DFT results

[DFT-PBEsol] TaVMo6 in P4/mmm, Nb substituting for Ta, 1 in 4: energy of substitution = 0.1 eV
[DFT-r2SCAN] Fe₁₃Ge₃ in Pm-3m, Pt replacing Fe (site 1 of 4), 1-in-26 replacement (remark: doubtful: it includes the strain energy of another functional's geometry): energy of substitution = 0.5 eV
[r2SCAN+D3(BJ)-ATM] delafossite CuInO2 in R-3m, Ir substituting for Cu, 1 in 13: energy of substitution = 2.7 eV
[DFT-HSE06] Rh₃BSn in I4/mcm, Sb replacing Sn, 1-in-6 replacement: energy of substitution = 0.4 eV